potassium iridium sulfide KIrS₂ (space group R-3m, No. 166), (11-20) surface plane, film 9.3 angstroms in thickness | r²SCAN+D3(BJ) | electron affinity: 3.12 eV
nickel gold tin antimonide NiAuSnSb, (11-20)-oriented film, thickness: approx. 10 Å, indexing: ordered cell, substitution: Pb for outermost Sn | HSEsol | calculated band gap: 0.00 eV
La₅YIn₆ intermetallic (space group C2/m, No. 12), neutral lanthanum vacancy (VLa) (site 1 of 3), periodic cell with 24 atoms | optPBE-vdW | density of states within about 0.4 eV of the Fermi level: 0.881 states/eV per atom
La2Ir5Ni5 (space group Pmmm) | HSE06 | density of states within about 0.4 eV of the Fermi level: 0.559 states/eV per atom